compound, symmetry, case, functional, remark, result
BiCa₄ITe₂, I4/mmm, "Sn on the Bi site, 1 of 4 replaced", r2SCAN, -, substitution energy E_sub 1.81 eV
AlAs₃Ga₇N₅, Cm, "neutral As vacancy (site 3 of 3), 32-atom host supercell", LDA, -, DOS within ~0.4 eV of EF 0.133 states/eV per atom
In₅Se₆Sn, Cm, pair arrangement: intermediate, r2SCAN, -, DOS within ~0.4 eV of EF 0.079 states/eV per atom
AcCsS₂, R3̄m, "(112̄0) surface plane, 11.1 Å thick film", HSE06, -, surface energy σ 0.59 J/m^2
Cd₃Mg₂Se₂Te₃, Cm, "Sb on the Te site (site 2 of 3), 1 of 9 replaced", PBEsol, doubtful, substitution energy E_sub 1.70 eV
BaCa₂Mg₉, C2/m, -, HISS, -, DOS within ~0.4 eV of EF 0.497 states/eV per atom
Ag₂AlSc₄Zn, R3̄m, "neutral Ag antisite on the Sc site (14-fold site), pure-element reservoirs, 32-atom supercell", PBEsol, -, E_form 0.60 eV
GeTi₂, I4/mmm, -, PBEsol, -, volume 15.7 A^3/atom
ordered Ba₀.₅Ca₀.₅Te₂, P4/nbm, "Sr on the Ca site, 1 of 8 replaced", r2SCAN, -, cell parameter a 7.062 Å; c-axis lattice parameter 8.573 Å; average distance from the dopant site to its 8 nearest neighbors 3.416 Å; change in average atomic volume 0.703 %
NiTa₈, I4/mmm, "(110) surface plane, 13.5 Å thick film", HSE06, -, work function 4.93 eV
CdHg₂Te₅Zn₂, C2, "(100) surface plane, 5.0 Å thick film", PBEsol, -, surface energy σ 0.33 J/m^2
AlGaIn₂Te₄, I4̄2m, "Cd on the In site, 1 of 8 replaced", optB88-vdW, doubtful: the cell's symmetry or starting geometry may have kept it from a lower structure, substitution energy E_sub 0.64 eV
Ru2PtGa3, P4/mmm, -, HSE06, -, DOS within ~0.4 eV of EF 0.266 states/eV per atom
In₄Rh, P2/m, "neutral native In interstitial, 30-atom host supercell", HSEsol, -, DOS within ~0.4 eV of EF 0.421 states/eV per atom
GaPt₆Ti, P4/mmm, "neutral He interstitial, 32-atom host supercell", PBEsol, -, DOS within ~0.4 eV of EF 0.458 states/eV per atom
GeRh₂Ti, I4/mmm, -, SG4, -, DOS within ~0.4 eV of EF 0.511 states/eV per atom